Relaxed structures from a DFT study of an adatom of Ge on free-standing monolayer h-BN

They can include metastable forms and reference structures, such as a clean host or a free molecule. Learned potentials proposed many of the starting structures, and made any amorphous part.

A slab (B81GeN81), relaxed in HSE06:
163
Lattice="22.4557 0 0 -11.2278 19.4472 0 0 0 16" pbc="T T F"
N -0.001 1.471 6.847
N -1.251 3.609 6.81
N 1.249 3.609 6.79
B -2.496 4.325 6.85
B -0.001 4.326 6.78
B 2.495 4.325 6.811
N -2.496 5.765 6.824
N -0.001 5.766 6.768
N 2.496 5.765 6.786
N 4.989 5.76 6.831
B -3.743 6.483 6.849
B -1.248 6.485 6.791
B 1.247 6.485 6.772
B 3.743 6.483 6.801
B 6.237 6.481 6.84
N -3.743 7.924 6.834
N -1.248 7.925 6.793
N 1.248 7.925 6.776
N 3.743 7.924 6.792
N 6.237 7.921 6.817
N 8.732 7.921 6.841
B -4.99 8.643 6.843
B -2.496 8.644 6.814
B 0 8.645 6.788
B 2.495 8.644 6.787
B 4.99 8.643 6.802
B 7.485 8.641 6.819
B 9.98 8.641 6.833
B 12.475 8.642 6.846
N -4.99 10.084 6.83
N -2.495 10.085 6.818
N 0 10.085 6.803
N 2.495 10.085 6.799
N 4.99 10.084 6.801
N 7.485 10.082 6.801
N 9.98 10.081 6.799
N 12.475 10.081 6.808
N 14.971 10.082 6.826
B -6.238 10.803 6.824
B -3.743 10.804 6.827
B -1.248 10.805 6.819
B 1.248 10.805 6.812
B 3.743 10.805 6.809
B 6.238 10.803 6.803
B 8.733 10.802 6.792
B 11.228 10.802 6.787
B 13.723 10.802 6.805
N -6.238 12.244 6.819
N -3.743 12.245 6.836
N -1.248 12.246 6.84
N 1.248 12.246 6.838
N 3.743 12.245 6.832
N 6.238 12.244 6.813
N 8.732 12.242 6.783
N 11.228 12.242 6.76
N 13.724 12.242 6.786
B -7.486 12.963 6.807
B -4.991 12.965 6.837
B 4.991 12.965 6.841
B 7.485 12.963 6.81
B 9.98 12.962 6.769
B 12.476 12.962 6.768
N -7.485 14.404 6.826
N 7.485 14.404 6.843
N 9.979 14.402 6.776
N 12.477 14.401 6.769
B 8.734 15.121 6.847
B 11.228 15.122 6.772
B 13.722 15.121 6.83
N 11.228 16.554 6.813
B -1.242 2.171 6.881
B 1.241 2.171 6.861
B 3.738 2.16 6.937
B 6.236 2.16 6.943
N 3.74 3.599 6.865
N 6.236 3.6 6.908
N 8.732 3.601 6.937
N 18.715 3.599 6.918
B 4.988 4.32 6.867
B 7.484 4.321 6.906
B 9.98 4.321 6.935
B 17.468 4.32 6.926
N 7.484 5.761 6.873
N 9.98 5.761 6.905
N 12.475 5.761 6.924
N 14.971 5.761 6.923
N 17.466 5.761 6.889
B 8.732 6.481 6.874
B 11.228 6.481 6.897
B 13.723 6.481 6.907
B 16.219 6.481 6.893
N 11.228 7.921 6.859
N 13.723 7.921 6.87
N 16.218 7.922 6.864
B 14.971 8.642 6.854
B -2.495 12.965 6.85
B 0 12.966 6.854
B 2.496 12.965 6.853
N -4.991 14.405 6.861
N -2.495 14.406 6.877
N 0 14.406 6.886
N 2.496 14.406 6.89
N 4.991 14.405 6.881
B -6.239 15.124 6.869
B -3.743 15.126 6.886
B -1.248 15.126 6.897
B 1.248 15.126 6.907
B 3.744 15.125 6.909
B 6.239 15.124 6.895
N -8.733 16.562 6.913
N -6.24 16.565 6.921
N -3.744 16.566 6.918
N -1.248 16.566 6.927
N 1.248 16.566 6.941
N 8.734 16.562 6.939
B -4.991 17.286 6.935
B -2.496 17.286 6.934
B 0 17.286 6.947
B 4.99 0 6.98
B 7.484 0 6.957
B 9.98 0 6.966
B 12.476 0 6.985
B 14.972 -0.001 7.004
B 17.467 0 7.032
N 2.487 1.437 6.981
N 4.986 1.44 6.965
N 7.483 1.44 6.956
N 9.98 1.44 6.97
N 12.476 1.44 6.99
N 14.973 1.44 7.007
N 17.47 1.439 7.022
N 19.969 1.437 7.018
B 8.732 2.16 6.955
B 11.228 2.16 6.975
B 13.724 2.16 6.992
B 16.221 2.16 7
B 18.718 2.16 6.987
N 11.228 3.601 6.961
N 13.724 3.601 6.975
N 16.22 3.6 6.968
B 12.476 4.321 6.955
B 14.972 4.321 6.957
N 3.744 16.566 6.953
N 6.24 16.565 6.96
B -7.487 17.282 6.958
B 2.496 17.286 6.963
B 4.992 17.285 6.978
B 7.488 17.281 6.996
B 9.986 17.266 6.997
B 12.471 17.267 6.981
N -7.488 18.725 7.017
N -4.992 18.726 6.959
N -2.496 18.727 6.954
N 0 18.727 6.969
N 2.496 18.727 6.989
N 4.993 18.726 7.01
B 2.501 0.002 7.072
B 19.956 0.002 7.105
N 7.489 18.725 7.061
B 0.003 0.076 7.233
N -9.984 18.708 7.176
N 9.987 18.707 7.194
Ge 11.226 18.677 9.24

A slab (B81GeN81, charge -1, net moment 1 μB), relaxed in HSE06:
163
Lattice="22.4557 0 0 -11.2278 19.4472 0 0 0 16" pbc="T T F"
N -3.743 7.921 6.635
N -1.249 7.923 6.639
N 1.246 7.923 6.65
N 13.722 7.922 6.647
N 16.217 7.921 6.638
B -4.99 8.641 6.63
B -2.496 8.64 6.627
B -0.002 8.64 6.633
B 2.492 8.641 6.645
B 14.97 8.643 6.641
N -4.991 10.083 6.619
N -2.497 10.083 6.61
N -0.002 10.083 6.614
N 2.493 10.083 6.627
N 4.988 10.082 6.646
N 14.969 10.083 6.639
B -6.239 10.805 6.631
B -3.744 10.803 6.613
B -1.249 10.802 6.608
B 1.245 10.802 6.617
B 3.74 10.803 6.636
N -6.239 12.244 6.637
N -3.744 12.243 6.612
N -1.249 12.243 6.603
N 1.245 12.243 6.612
N 3.74 12.243 6.635
B -4.993 12.965 6.63
B -2.497 12.964 6.609
B -0.002 12.963 6.609
B 2.493 12.963 6.626
N -4.991 14.404 6.643
N -2.496 14.404 6.616
N -0.002 14.403 6.613
N 2.492 14.403 6.633
B -3.746 15.125 6.637
B -1.25 15.124 6.619
B 1.246 15.124 6.627
N -1.249 16.564 6.631
N 1.245 16.564 6.637
B -2.498 17.285 6.649
B -0.002 17.285 6.639
N -0.002 18.725 6.649
N 7.483 1.438 6.708
N 9.978 1.439 6.668
N 12.474 1.439 6.666
N 14.969 1.438 6.703
B 6.229 2.156 6.747
B 8.728 2.158 6.687
B 11.226 2.158 6.666
B 13.725 2.157 6.68
B 16.224 2.155 6.735
N 6.235 3.6 6.734
N 8.731 3.6 6.686
N 11.226 3.6 6.666
N 13.722 3.599 6.674
N 16.218 3.599 6.71
B -2.489 4.313 6.75
B 4.982 4.316 6.745
B 7.48 4.318 6.702
B 9.978 4.319 6.672
B 12.476 4.319 6.665
B 14.974 4.318 6.681
B 17.471 4.315 6.715
N -2.495 5.761 6.689
N -0.001 5.763 6.706
N 2.493 5.762 6.713
N 4.988 5.761 6.705
N 7.483 5.761 6.685
N 9.979 5.761 6.667
N 12.474 5.761 6.658
N 14.97 5.76 6.662
N 17.466 5.76 6.674
B -3.74 6.477 6.665
B -1.247 6.478 6.677
B 1.245 6.478 6.689
B 3.738 6.478 6.693
B 6.233 6.479 6.685
B 8.73 6.481 6.672
B 11.227 6.481 6.66
B 13.724 6.481 6.655
B 16.22 6.479 6.657
N 3.74 7.922 6.661
N 6.235 7.922 6.666
N 8.731 7.922 6.665
N 11.226 7.922 6.658
B 4.987 8.641 6.657
B 7.482 8.643 6.664
B 9.978 8.644 6.665
B 12.474 8.644 6.655
N 7.483 10.083 6.665
N 9.979 10.084 6.674
N 12.474 10.084 6.662
B 6.235 10.804 6.659
B 8.731 10.807 6.68
B 11.226 10.808 6.682
B 13.721 10.807 6.659
N 6.234 12.243 6.669
N 8.73 12.244 6.703
N 11.226 12.245 6.711
N 13.721 12.245 6.676
B -7.488 12.969 6.668
B 4.988 12.965 6.659
B 7.483 12.967 6.701
B 9.979 12.972 6.736
B 12.473 12.973 6.717
N -7.486 14.405 6.692
N 4.986 14.403 6.675
N 7.48 14.402 6.731
B -6.241 15.128 6.681
B 3.741 15.124 6.661
B 6.236 15.126 6.72
N -6.237 16.564 6.71
N -3.743 16.564 6.654
N 3.739 16.563 6.675
N 6.232 16.562 6.749
B -4.995 17.285 6.693
B 2.494 17.284 6.661
B 4.99 17.284 6.72
N -4.991 18.725 6.717
N -2.497 18.725 6.665
N 2.492 18.724 6.67
N 4.986 18.724 6.731
B -3.748 19.444 6.696
B -1.251 19.445 6.66
B 1.247 19.445 6.661
B 3.744 19.444 6.702
N 4.989 1.439 6.798
N 17.464 1.438 6.79
B 18.724 2.153 6.83
N -1.247 3.602 6.801
N 1.246 3.604 6.819
N 3.74 3.601 6.797
N 18.713 3.599 6.761
B -0.001 4.316 6.778
B 2.488 4.315 6.776
N 9.978 14.405 6.791
N 12.474 14.406 6.764
B -8.737 15.134 6.753
B 8.73 15.129 6.796
B 11.227 15.139 6.832
N -8.732 16.566 6.804
B -7.49 17.288 6.781
B 7.483 17.285 6.83
N -7.483 18.724 6.821
B -6.246 19.443 6.779
B 6.24 19.443 6.795
N 19.958 1.442 6.936
B -1.229 2.153 6.944
B 3.729 2.153 6.857
N 8.723 16.559 6.86
N 11.228 16.563 6.937
B -9.978 17.306 6.947
N 7.474 18.722 6.859
N 2.497 1.441 6.965
B 1.23 2.154 6.957
B 9.972 17.28 7.015
B -8.747 19.435 6.958
B 8.723 19.443 7.014
N 0.002 1.461 7.082
N -9.961 18.718 7.083
N 9.957 18.713 7.135
B 0.014 0.008 7.497
Ge 10.303 18.915 9.397

A slab (B81GeN81, charge +2), relaxed in rev-vdW-DF2:
163
Lattice="22.5838 0 0 -11.2919 19.5581 0 0 0 16" pbc="T T F"
N -3.765 12.314 6.95
N -1.255 12.313 6.939
B -2.51 13.039 6.938
B 0 13.039 6.939
N -2.51 14.488 6.935
N 0.001 14.488 6.935
B -1.255 15.212 6.936
N -1.255 16.662 6.945
B 7.534 0.003 6.999
B 10.037 0.003 6.975
B 12.54 0.003 6.999
N 7.529 1.451 7.011
N 10.037 1.451 6.984
N 12.545 1.451 7.01
B 6.285 2.179 7.045
B 8.786 2.177 6.994
B 11.288 2.177 6.993
B 13.789 2.179 7.043
N 6.276 3.624 7.044
N 8.783 3.624 6.993
N 11.291 3.624 6.992
N 13.798 3.624 7.042
B 10.037 4.35 6.985
B 7.534 4.351 7.01
B 12.54 4.351 7.008
N 5.022 5.797 7.046
N 7.529 5.796 6.999
N 10.037 5.796 6.979
N 12.545 5.796 6.997
N 15.052 5.797 7.044
B 3.775 6.527 7.05
B 6.28 6.523 7.012
B 8.785 6.521 6.982
B 11.289 6.521 6.981
B 13.794 6.523 7.009
B 16.299 6.527 7.048
N -3.766 7.968 7.027
N -1.255 7.965 7.022
N 1.257 7.968 7.028
N 3.766 7.968 7.018
N 6.275 7.968 6.996
N 8.783 7.968 6.98
N 11.291 7.968 6.979
N 13.799 7.968 6.994
N 16.308 7.968 7.016
B -2.512 8.697 7.006
B 0.003 8.697 7.006
B 2.515 8.697 7.008
B 5.024 8.694 6.999
B 7.531 8.691 6.987
B 10.037 8.69 6.982
B 12.544 8.691 6.985
B 15.051 8.694 6.997
B 17.559 8.697 7.007
N -5.02 10.14 6.98
N -2.51 10.139 6.973
N 0.001 10.139 6.974
N 2.511 10.14 6.982
N 5.02 10.14 6.989
N 7.529 10.14 6.994
N 10.037 10.139 6.997
N 12.545 10.14 6.993
N 15.054 10.141 6.987
B -3.766 10.867 6.966
B -1.255 10.867 6.959
B 1.256 10.867 6.967
B 3.766 10.864 6.981
B 6.275 10.861 6.996
B 8.783 10.858 7.008
B 11.291 10.858 7.007
B 13.799 10.861 6.994
B 16.308 10.864 6.979
N -6.275 12.314 6.976
N 1.256 12.314 6.95
N 3.766 12.314 6.977
N 6.274 12.312 7.011
N 8.783 12.311 7.04
N 11.291 12.311 7.04
N 13.8 12.312 7.01
B -5.019 13.037 6.961
B 2.51 13.037 6.962
B 5.018 13.032 7
B 7.527 13.026 7.042
B 12.547 13.026 7.042
B 15.056 13.032 6.999
N -7.53 14.486 7.017
N -5.021 14.488 6.964
N 2.512 14.488 6.965
N 5.02 14.486 7.017
B -6.271 15.208 6.994
B -3.763 15.212 6.951
B 1.253 15.212 6.951
B 3.761 15.208 6.994
N -6.276 16.662 7.01
N -3.766 16.663 6.963
N 1.256 16.663 6.963
N 3.767 16.662 7.009
B -5.014 17.385 6.994
B -2.508 17.387 6.958
B -0.002 17.387 6.959
B 2.504 17.385 6.994
B 5.009 17.38 7.049
N -5.018 18.836 7.017
N -2.51 18.836 6.974
N 0 18.836 6.974
N 2.509 18.836 7.016
B 2.539 0.002 7.126
B 5.034 0.004 7.062
B 15.04 0.004 7.059
B 17.535 0.002 7.122
N 5.022 1.452 7.082
N 15.053 1.452 7.08
B -1.254 2.231 7.137
B 3.788 2.184 7.133
B 16.286 2.184 7.132
N -1.255 3.63 7.117
N 3.768 3.625 7.126
N 16.306 3.625 7.126
B -2.526 4.372 7.132
B 0.016 4.372 7.131
B 2.531 4.362 7.136
B 5.033 4.355 7.071
B 15.041 4.355 7.07
B 17.543 4.362 7.136
N -2.513 5.795 7.09
N 0.003 5.795 7.089
N 2.513 5.796 7.087
N 17.561 5.796 7.087
B -1.255 6.531 7.062
B 1.265 6.531 7.07
B 18.809 6.531 7.07
B 10.037 13.022 7.065
N 7.529 14.484 7.077
N 10.037 14.482 7.119
N 12.545 14.484 7.078
B 6.269 15.197 7.058
B 8.78 15.186 7.126
B 11.294 15.185 7.128
B 13.806 15.197 7.06
N -8.784 16.658 7.08
N 6.275 16.658 7.076
B -10.024 17.358 7.124
B -7.518 17.38 7.052
B 7.514 17.358 7.119
N -10.03 18.83 7.113
N -7.526 18.837 7.082
N 5.017 18.837 7.078
N 7.521 18.83 7.107
B -11.242 19.53 7.135
B 8.733 19.53 7.132
N 2.512 1.451 7.192
N 17.562 1.451 7.19
B 1.303 2.201 7.25
N 1.258 3.623 7.194
N 18.816 3.624 7.196
N 8.783 16.657 7.184
N 11.291 16.657 7.187
B 10.037 17.329 7.243
N -0.011 1.442 7.315
N 20.086 1.442 7.316
B 18.771 2.201 7.251
N 10.037 18.847 7.311
Ge 21.324 0.722 9.065

A slab (B81GeN81, charge +1, net moment 1 μB), relaxed in rev-vdW-DF2:
163
Lattice="22.5838 0 0 -11.2919 19.5581 0 0 0 16" pbc="T T F"
N 0 1.459 6.825
B -1.263 2.189 6.884
B 1.263 2.189 6.885
N -1.257 3.623 6.864
N 1.257 3.623 6.865
N 3.765 3.622 6.947
N 18.819 3.622 6.946
B -2.515 4.354 6.901
B 0 4.354 6.853
B 2.515 4.354 6.901
N -2.511 5.795 6.897
N 0 5.795 6.865
N 2.511 5.795 6.896
N 5.019 5.795 6.939
N 17.564 5.795 6.94
B -3.767 6.522 6.918
B -1.256 6.523 6.884
B 1.256 6.523 6.884
B 3.767 6.522 6.917
B 6.276 6.52 6.947
B 16.308 6.52 6.948
N -3.765 7.968 6.922
N -1.255 7.968 6.904
N 1.255 7.968 6.903
N 3.765 7.968 6.92
N 6.274 7.967 6.934
N 8.783 7.967 6.938
N 11.292 7.966 6.938
N 13.801 7.967 6.939
N 16.31 7.967 6.936
B -5.02 8.693 6.931
B -2.51 8.694 6.921
B 0 8.695 6.914
B 2.51 8.694 6.92
B 5.02 8.693 6.929
B 7.529 8.69 6.93
B 10.038 8.688 6.925
B 12.546 8.688 6.926
B 15.055 8.69 6.931
N -5.019 10.141 6.937
N -2.51 10.142 6.943
N 0 10.142 6.942
N 2.51 10.142 6.942
N 5.019 10.141 6.935
N 7.528 10.14 6.919
N 10.037 10.138 6.902
N 12.547 10.138 6.903
N 15.056 10.14 6.921
B -6.274 10.863 6.932
B 3.764 10.866 6.949
B 6.273 10.863 6.93
B 8.782 10.859 6.904
B 11.292 10.857 6.89
B 13.802 10.859 6.906
N -6.274 12.314 6.942
N 6.274 12.314 6.94
N 8.782 12.311 6.898
N 11.292 12.31 6.873
N 13.801 12.311 6.899
B 7.527 13.032 6.926
B 10.036 13.026 6.879
B 12.548 13.026 6.88
B 15.057 13.032 6.928
N 7.53 14.487 6.949
N 10.037 14.482 6.881
N 12.547 14.482 6.882
B 8.781 15.198 6.935
B 11.292 15.188 6.873
B 13.803 15.198 6.936
N 11.292 16.65 6.898
B -0.001 0.044 6.955
N 2.506 1.449 7.001
N 20.078 1.449 6.998
N 5.017 1.45 7.044
N 17.566 1.45 7.042
B 3.774 2.182 6.996
B 6.279 2.178 7.032
B 8.785 2.176 7.045
B 11.292 2.175 7.05
B 13.798 2.176 7.045
B 16.304 2.178 7.031
B 18.81 2.182 6.994
N 6.274 3.622 6.998
N 8.783 3.622 7.02
N 11.292 3.622 7.027
N 13.801 3.622 7.02
N 16.31 3.622 6.997
B 7.531 4.348 6.996
B 10.038 4.347 7.01
B 12.545 4.347 7.01
B 15.052 4.348 6.996
B 5.024 4.35 6.96
B 17.56 4.35 6.96
N 7.528 5.795 6.968
N 10.037 5.794 6.981
N 12.546 5.794 6.982
N 15.055 5.795 6.969
B 8.784 6.519 6.963
B 11.292 6.518 6.967
B 13.8 6.519 6.963
B -3.765 10.866 6.951
B -1.255 10.867 6.957
B 1.255 10.867 6.956
N -3.765 12.315 6.974
N -1.255 12.316 6.987
N 1.255 12.316 6.986
N 3.765 12.315 6.972
B -5.019 13.037 6.972
B -2.51 13.039 6.996
B 0 13.04 7.003
B 2.51 13.039 6.995
B 5.019 13.037 6.97
N -7.53 14.487 6.951
N -5.022 14.489 7.002
N -2.511 14.489 7.026
N 0 14.489 7.032
N 2.511 14.489 7.024
N 5.022 14.489 7
B -6.273 15.209 6.999
B -3.764 15.212 7.03
B -1.255 15.213 7.042
B 1.255 15.213 7.042
B 3.764 15.212 7.028
B 6.273 15.209 6.997
N -8.787 16.66 6.999
N -6.279 16.663 7.044
N 6.279 16.663 7.042
N 8.787 16.659 6.996
B 10.035 17.351 7.004
B 12.549 17.35 7.006
B 2.533 0.018 7.096
B 5.027 0.006 7.072
B 7.532 0.003 7.068
B 10.038 0.002 7.071
B 12.545 0.002 7.07
B 15.052 0.003 7.066
B 17.556 0.006 7.069
B 20.051 0.018 7.092
N 10.037 1.45 7.06
N 12.547 1.45 7.059
N 7.527 1.45 7.054
N 15.056 1.45 7.053
N -3.767 16.663 7.057
N -1.256 16.662 7.063
N 1.256 16.662 7.062
N 3.767 16.663 7.055
B -7.523 17.382 7.055
B -5.016 17.386 7.062
B -2.508 17.386 7.066
B 0 17.386 7.069
B 2.508 17.387 7.065
B 5.016 17.386 7.06
B 7.523 17.382 7.051
N -7.533 18.837 7.098
N -5.021 18.836 7.073
N -2.51 18.835 7.073
N 0 18.835 7.074
N 2.51 18.835 7.072
N 5.021 18.836 7.07
N 7.533 18.836 7.094
N -10.055 18.833 7.167
N 10.055 18.833 7.162
Ge 11.298 18.765 9.175

A slab (B81GeN81, net moment 2 μB), relaxed in rev-vdW-DF2:
163
Lattice="22.5838 0 0 -11.2919 19.5581 0 0 0 16" pbc="T T F"
B 2.513 0.001 0.041
B 5.02 0 0.022
B 7.528 0 0.02
B 10.037 0 0.021
B 12.546 0 0.02
B 15.055 0 0.023
B 17.562 0.001 0.042
N 2.51 1.449 0.038
N 5.019 1.449 0.022
N 7.528 1.449 0.02
N 10.037 1.449 0.02
N 12.546 1.449 0.02
N 15.055 1.449 0.023
N 17.564 1.449 0.039
B 1.257 2.176 0.04
B 3.765 2.174 0.027
B 6.274 2.173 0.02
B 8.783 2.173 0.02
B 11.292 2.173 0.021
B 13.801 2.173 0.021
B 16.309 2.174 0.028
B 18.817 2.176 0.04
N -1.255 3.622 0.03
N 1.255 3.623 0.022
N 3.764 3.622 0.021
N 6.274 3.622 0.02
N 8.783 3.622 0.02
N 11.292 3.622 0.021
N 13.801 3.622 0.02
N 16.31 3.622 0.021
N 18.819 3.623 0.023
B -2.51 4.347 0.024
B 0.001 4.347 0.024
B 2.51 4.347 0.019
B 5.019 4.347 0.019
B 7.528 4.346 0.02
B 10.037 4.346 0.021
B 12.546 4.346 0.02
B 15.055 4.347 0.019
B 17.564 4.347 0.02
N -2.509 5.795 0.017
N 0 5.795 0.017
N 2.51 5.795 0.016
N 5.019 5.795 0.017
N 7.528 5.795 0.019
N 10.037 5.795 0.02
N 12.546 5.795 0.019
N 15.056 5.795 0.017
N 17.565 5.795 0.016
B -3.764 6.52 0.016
B -1.255 6.52 0.017
B 1.255 6.52 0.016
B 3.764 6.52 0.016
B 6.273 6.519 0.018
B 8.783 6.519 0.02
B 11.292 6.519 0.02
B 13.801 6.519 0.018
B 16.31 6.52 0.016
N -3.764 7.968 0.015
N -1.255 7.968 0.016
N 1.255 7.968 0.015
N 3.764 7.968 0.016
N 6.273 7.968 0.017
N 8.783 7.968 0.019
N 11.292 7.968 0.019
N 13.801 7.968 0.017
N 16.31 7.968 0.016
B -5.019 8.693 0.016
B -2.509 8.693 0.016
B 0 8.693 0.016
B 2.509 8.693 0.016
B 5.019 8.692 0.017
B 7.528 8.692 0.018
B 10.037 8.692 0.019
B 12.546 8.692 0.018
B 15.056 8.692 0.017
N -5.019 10.141 0.017
N -2.509 10.141 0.018
N 0 10.141 0.018
N 2.509 10.141 0.017
N 5.019 10.141 0.017
N 7.528 10.141 0.018
N 10.037 10.141 0.019
N 12.547 10.141 0.018
N 15.056 10.141 0.017
B -6.273 10.865 0.017
B -3.764 10.866 0.018
B -1.255 10.866 0.019
B 1.255 10.866 0.018
B 3.764 10.865 0.018
B 6.273 10.865 0.018
B 8.783 10.865 0.02
B 11.292 10.865 0.02
B 13.801 10.865 0.018
N -6.273 12.314 0.018
N -3.764 12.314 0.019
N -1.255 12.314 0.02
N 1.255 12.314 0.02
N 3.764 12.314 0.018
N 6.273 12.314 0.018
N 8.782 12.314 0.022
N 11.292 12.314 0.022
N 13.801 12.314 0.018
B -7.528 13.038 0.019
B -5.019 13.039 0.019
B -2.509 13.039 0.02
B 0 13.039 0.02
B 2.509 13.039 0.019
B 5.018 13.038 0.019
B 7.528 13.037 0.022
B 10.037 13.037 0.028
B 12.547 13.037 0.021
N -7.528 14.487 0.02
N -5.019 14.487 0.019
N -2.509 14.487 0.021
N 0 14.487 0.021
N 2.509 14.487 0.02
N 5.019 14.487 0.021
N 7.527 14.486 0.026
N 10.037 14.486 0.039
N 12.547 14.486 0.025
B -8.782 15.211 0.027
B -6.273 15.212 0.021
B -3.764 15.212 0.02
B -1.255 15.212 0.021
B 1.255 15.212 0.021
B 3.764 15.212 0.021
B 6.273 15.211 0.027
B 8.782 15.208 0.042
B 11.293 15.208 0.042
N -8.783 16.661 0.033
N -6.273 16.661 0.021
N -3.764 16.661 0.02
N -1.255 16.661 0.021
N 1.255 16.661 0.02
N 3.764 16.661 0.022
N 6.273 16.661 0.034
B -7.527 17.385 0.027
B -5.018 17.385 0.02
B -2.509 17.385 0.02
B 0 17.385 0.021
B 2.509 17.385 0.021
B 5.018 17.385 0.028
N -7.527 18.834 0.025
N -5.018 18.834 0.02
N -2.509 18.834 0.02
N 0 18.834 0.02
N 2.509 18.834 0.02
N 5.017 18.834 0.026
B 0.018 0.011 0.146
B 20.056 0.011 0.146
N 0.001 1.452 0.065
N 20.073 1.452 0.065
B -1.255 2.176 0.058
N 8.781 16.658 0.067
N 11.294 16.658 0.067
B -10.035 17.384 0.06
B 7.525 17.384 0.06
B 10.037 17.364 0.146
N -10.034 18.833 0.066
N 7.525 18.833 0.067
N 10.037 18.834 0.243
Ge 10.038 18.835 2.619

A slab (B81GeN81, charge -1, net moment 3 μB), relaxed in r2SCAN+rVV10:
163
Lattice="22.4948 0 0 -11.2474 19.4811 0 0 0 16" pbc="T T F"
N 0 1.447 6.306
N -9.995 18.758 6.306
N 9.995 18.758 6.306
B 0 0 6.375
B 2.492 -0.002 6.359
B 4.993 -0.001 6.418
B 17.502 -0.001 6.419
B 20.003 -0.002 6.359
N 2.499 1.443 6.358
N 4.998 1.442 6.419
N 17.497 1.442 6.42
N 19.996 1.443 6.359
B -1.244 2.159 6.359
B 1.245 2.159 6.359
B 3.741 2.16 6.404
B 6.243 2.162 6.445
B 16.252 2.162 6.445
B 18.754 2.16 6.405
N -1.249 3.608 6.385
N 1.25 3.608 6.384
N 3.748 3.607 6.418
N 18.747 3.607 6.42
B -2.495 4.325 6.419
B 0 4.324 6.405
B 2.495 4.325 6.418
B 4.994 4.326 6.444
B 17.501 4.326 6.445
N -2.499 5.773 6.439
N 0 5.773 6.43
N 2.499 5.773 6.438
B -1.248 6.491 6.445
B 1.248 6.491 6.445
N 11.247 12.267 6.45
B 9.998 12.993 6.444
B 12.497 12.993 6.444
N -7.498 14.431 6.439
N 7.498 14.431 6.438
N 9.998 14.431 6.418
N 12.497 14.431 6.419
B -8.75 15.158 6.418
B -6.25 15.155 6.446
B 6.251 15.155 6.445
B 8.75 15.158 6.418
B 11.247 15.161 6.404
N -8.747 16.595 6.384
N -6.248 16.595 6.431
N 6.248 16.595 6.431
N 8.747 16.595 6.384
N 11.247 16.595 6.358
B -10 17.324 6.359
B -7.503 17.319 6.405
B -5.002 17.317 6.446
B 5.002 17.317 6.446
B 7.503 17.319 6.405
B 10 17.324 6.359
N -7.498 18.759 6.384
N -4.999 18.759 6.439
N 4.999 18.759 6.44
N 7.498 18.759 6.385
B 7.495 -0.001 6.456
B 9.997 -0.001 6.473
B 12.498 -0.001 6.473
B 15 -0.001 6.456
N 7.498 1.442 6.456
N 9.998 1.442 6.472
N 12.497 1.442 6.473
N 14.997 1.442 6.456
B 8.745 2.163 6.468
B 11.247 2.163 6.476
B 13.75 2.163 6.468
N 6.248 3.607 6.45
N 8.747 3.607 6.47
N 11.247 3.607 6.476
N 13.747 3.607 6.47
N 16.247 3.607 6.451
B 7.495 4.327 6.465
B 9.997 4.328 6.476
B 12.498 4.328 6.477
B 15 4.327 6.466
N 4.998 5.772 6.454
N 7.498 5.772 6.469
N 9.997 5.772 6.477
N 12.497 5.772 6.477
N 14.997 5.772 6.47
N 17.497 5.772 6.456
B -3.746 6.491 6.456
B 3.746 6.491 6.454
B 6.246 6.492 6.466
B 8.746 6.493 6.475
B 11.247 6.494 6.479
B 13.748 6.493 6.476
B 16.249 6.492 6.468
N -3.748 7.937 6.466
N -1.249 7.937 6.46
N 1.25 7.937 6.459
N 3.749 7.937 6.464
N 6.248 7.937 6.47
N 8.748 7.937 6.475
N 11.247 7.937 6.477
N 13.747 7.937 6.476
N 16.247 7.937 6.472
B -4.997 8.658 6.472
B -2.498 8.657 6.468
B 0 8.657 6.465
B 2.498 8.657 6.467
B 4.997 8.658 6.47
B 7.497 8.659 6.473
B 9.997 8.66 6.475
B 12.498 8.66 6.476
B 14.998 8.659 6.475
N -4.998 10.102 6.473
N -2.499 10.102 6.473
N 0 10.102 6.472
N 2.499 10.102 6.472
N 4.998 10.102 6.472
N 7.498 10.102 6.47
N 9.998 10.102 6.469
N 12.497 10.102 6.469
N 14.997 10.102 6.472
B -6.248 10.824 6.472
B -3.749 10.823 6.475
B -1.249 10.822 6.476
B 1.25 10.822 6.475
B 3.749 10.823 6.474
B 6.248 10.824 6.47
B 8.748 10.826 6.466
B 11.247 10.827 6.465
B 13.747 10.826 6.467
N -6.248 12.266 6.466
N -3.749 12.266 6.474
N -1.249 12.266 6.477
N 1.25 12.266 6.477
N 3.749 12.266 6.472
N 6.248 12.266 6.464
N 8.748 12.267 6.454
N 13.747 12.267 6.455
B -7.499 12.991 6.456
B -4.999 12.989 6.468
B -2.5 12.988 6.476
B 0 12.987 6.478
B 2.5 12.988 6.475
B 4.999 12.989 6.467
B 7.499 12.991 6.455
N -4.998 14.43 6.46
N -2.499 14.43 6.474
N 0 14.43 6.477
N 2.499 14.43 6.473
N 4.998 14.43 6.459
B -3.75 15.153 6.467
B -1.25 15.152 6.476
B 1.25 15.152 6.476
B 3.75 15.153 6.466
N -3.749 16.595 6.461
N -1.25 16.595 6.474
N 1.25 16.595 6.474
N 3.749 16.595 6.46
B -2.501 17.316 6.469
B 0 17.316 6.476
B 2.501 17.316 6.469
N -2.499 18.759 6.466
N 0 18.759 6.474
N 2.5 18.759 6.466
Ge -11.244 19.478 9.694
